DFT results

Crystal  Symmetry  System  Functional  Remark  Result
Ni2YbB2C  #139  -  MS0  -  density of states within about 0.2 eV of the Fermi energy 0.197 states/eV per atom
(100)-oriented RhTi2Si2 surface  #127  12.2 Å film  GGA-PBEsol  -  density of states within about 0.2 eV of the Fermi energy 0.582 states/eV per atom
(110)-oriented ordered Zr2.5Ti0.5Zn2 surface  #123  4.6 Å film  GGA-PBEsol  -  density of states within about 0.2 eV of the Fermi energy 1.041 states/eV per atom
Ge2SbSe3  P21/m  sheet, 2 layers  HSE06  -  density of states within about 0.2 eV of the Fermi energy 0.169 states/eV per atom
Au6SrSi  #166  -  r²SCAN  -  density of states within about 0.2 eV of the Fermi energy 0.329 states/eV per atom
Ca3IrAl3Si2  P-62m  (10-10) surface, 11.8 Å film  GGA-PBEsol  -  density of states within about 0.2 eV of the Fermi energy 0.613 states/eV per atom
(11-20)-oriented SnPtMg2 surface  #194  11.5 Å film  HSE06  doubtful  density of states within about 0.2 eV of the Fermi energy 0.198 states/eV per atom
PdCoLaSb2  #129  -  GGA-PBEsol  -  density of states within about 0.2 eV of the Fermi energy 0.492 states/eV per atom; G_Hill 44.40 GPa; modulus of elasticity (Hill average) 118.2 GPa; stiffness matrix element C11 181.1 GPa; stiffness matrix element C12 70.44 GPa; stiffness matrix element C13 91.43 GPa
(110)-oriented Ni5Pt4Mn surface  #83  8.4 Å film  r²SCAN  -  density of states within about 0.2 eV of the Fermi energy 0.831 states/eV per atom
(010)-oriented Sn4AgAuNi2 surface  #12  6.1 Å film  LDA  -  density of states within about 0.2 eV of the Fermi energy 0.532 states/eV per atom
Sc3RhCo2  P4/mmm  (101) surface, 5.9 Å film  HSE06  doubtful  density of states within about 0.2 eV of the Fermi energy 0.328 states/eV per atom; spin polarisation near the Fermi level 17.72 %
AlAgCo2  #187  -  LDA  -  density of states within about 0.2 eV of the Fermi energy 1.294 states/eV per atom; mean Fermi speed 2.023 10⁵ m/s; spin polarisation near the Fermi level -64.98 %; largest atomic spin magnetic moment 1.293 Bohr magnetons
PtTaSe3Te  #8  -  r²SCAN+SOC  -  density of states within about 0.2 eV of the Fermi energy 0.555 states/eV per atom
Au3BaGe  #107  -  HSE06  -  density of states within about 0.2 eV of the Fermi energy 0.367 states/eV per atom
(001)-oriented VTiO4 surface  #51  9.4 Å film  r²SCAN  -  density of states within about 0.2 eV of the Fermi energy 0.306 states/eV per atom; spin polarisation near the Fermi level 100 %; largest atomic spin magnetic moment 0.922 Bohr magnetons
HfAu2Zn  Fm-3m  (110) surface, 9.2 Å film  OFR2  -  density of states within about 0.2 eV of the Fermi energy 0.574 states/eV per atom
Sc3Pt2In  P4/mmm  (101) surface, 9.4 Å film  r²SCAN  -  density of states within about 0.2 eV of the Fermi energy 0.628 states/eV per atom
(100)-oriented Hf6C3N2O surface  #12  6.8 Å film  r²SCAN  -  density of states within about 0.2 eV of the Fermi energy 0.213 states/eV per atom
LaPdAg2In4  R-3m  (10-10) surface, 4.0 Å film  AM05  -  density of states within about 0.2 eV of the Fermi energy 0.869 states/eV per atom
CrIrNi  -  (010) film, about 8 Å thick (on the ordered crystal's own axes), with W for the outermost Cr  HISS  -  density of states within about 0.2 eV of the Fermi energy 0.493 states/eV per atom
HfTiNi2  P21/m  (100) surface, 14.2 Å film  GGA-PBEsol  -  density of states within about 0.2 eV of the Fermi energy 0.820 states/eV per atom
(10-10)-oriented Fe3W2P surface  #194  12.3 Å film  HSE06  -  density of states within about 0.2 eV of the Fermi energy 0.334 states/eV per atom; spin polarisation near the Fermi level 1.30 %; largest atomic spin magnetic moment 3.128 Bohr magnetons
VCr3  Cmcm  (001) surface, 8.1 Å film  r²SCAN  -  density of states within about 0.2 eV of the Fermi energy 0.879 states/eV per atom
AlAu2  -  slab model of the (110) surface, about 8 Å thick, with Mg for the outermost Al  r²SCAN  doubtful  density of states within about 0.2 eV of the Fermi energy 0.262 states/eV per atom